DFT results

At the DFT (PBE) level, BaTaS3(10-10) surface [P63/mmc, hexagonal] (t_film = 17.7 Å) shows a work function Φ of 2.88 eV. At the DFT (PBEsol) level, TiNb3Ru6Al2(10-10) surface [P-3m1, trigonal] (t_film = 11.3 Å) shows a work function Φ of 4.04 eV. At the r2SCAN meta-GGA level, Ta2NbP3(10-10) surface [P-62m, hexagonal] (t_film = 4.9 Å) shows a work function Φ of 4.40 eV. Experimentally, VO2 (P21/c) has a work function of 4.81 eV. According to PBEsol+U, rutile VO2(100) surface [P42/mnm, tetragonal] (t_film = 11.5 Å) has a work function Φ of 5.99 eV. According to DFT-LDA, GeSi4C(010) surface [Cm, monoclinic] (t_film = 5.4 Å) has a work function Φ of 5.12 eV. At the DFT (PBE) level, HfZr2CN2(10-10) surface [P-3m1, trigonal] (t_film = 11.2 Å) shows a work function Φ of 3.52 eV. According to DFT (PBEsol), the (110) surface of TaMoCo2 [Pmmm] (4.3 Å film) has a work function Φ of 4.88 eV. According to r2SCAN meta-GGA, LaNiSi2(001) surface [Cmcm, orthorhombic] (t_film = 6.1 Å) has a work function Φ of 3.74 eV.